With the relaxation of a second structure type (r2SCAN), we obtain for rock-salt CdO a DFT band gap of the zinc-blende phase of 0.06 eV.